We ran DFT (r2SCAN) on PmPd4Hg [F-43m] and found that its share of the positive part of the expansion at 300 K that modes with a negative Grüneisen parameter cancel, by r2SCAN is 1 % and its mean linear thermal expansion at 300 K in the full quasi-harmonic approximation by r2SCAN is 14.8 10⁻⁶/K.

We ran DFT (r2SCAN) on Tm [Fm-3m] and found that its share of the positive part of the expansion at 300 K that modes with a negative Grüneisen parameter cancel, by r2SCAN is 4 % and its mean linear thermal expansion at 300 K in the full quasi-harmonic approximation by r2SCAN is 9.3 10⁻⁶/K. Experiment gives Tm (hcp, P63/mmc) a linear thermal expansion coefficient of 13.3 10⁻⁶/K (average over directions).

When In9Ag2Eu3 [Immm, no. 71] is calculated with DFT (r2SCAN), the share of the positive part of the expansion at 300 K that modes with a negative Grüneisen parameter cancel, by r2SCAN is 0.00 %, the mean linear thermal expansion at 300 K in the full quasi-harmonic approximation by r2SCAN is 25.0 10⁻⁶/K and the product of Young's modulus and the square of r2SCAN's mean linear expansion at 300 K is 33.3 J/(m³ K²).

When Co16Zr3Lu5 [P-4m2, no. 115] is calculated with DFT (r2SCAN), the share of the positive part of the expansion at 300 K that modes with a negative Grüneisen parameter cancel, by r2SCAN is 0.00 % and the mean linear thermal expansion at 300 K in the full quasi-harmonic approximation by r2SCAN is 11.6 10⁻⁶/K.

We ran DFT (r2SCAN) on AuScO2 [R-3m] and found that its share of the positive part of the expansion at 300 K that modes with a negative Grüneisen parameter cancel, by r2SCAN is 12 % and its mean linear thermal expansion at 300 K in the full quasi-harmonic approximation by r2SCAN is 5.8 10⁻⁶/K.

We ran DFT (r2SCAN) on Be2SiO4 (beryllium silicate) [I-4, no. 82] and found that its share of the positive part of the expansion at 300 K that modes with a negative Grüneisen parameter cancel, by r2SCAN is 1 % and its mean linear thermal expansion at 300 K in the full quasi-harmonic approximation by r2SCAN is 4.2 10⁻⁶/K. As measured, Be2SiO4 (phenacite, R-3) has a linear thermal expansion coefficient of 6.4 10⁻⁶/K.

We ran DFT (r2SCAN) on Ga4Ca3O9 [Cmm2, no. 35] and found that its share of the positive part of the expansion at 300 K that modes with a negative Grüneisen parameter cancel, by r2SCAN is 1 % and its mean linear thermal expansion at 300 K in the full quasi-harmonic approximation by r2SCAN is 7.4 10⁻⁶/K.

We ran DFT (r2SCAN) on Cs2NaFeF6 [Fm-3m] and found that its share of the positive part of the expansion at 300 K that modes with a negative Grüneisen parameter cancel, by r2SCAN is 0.00 %.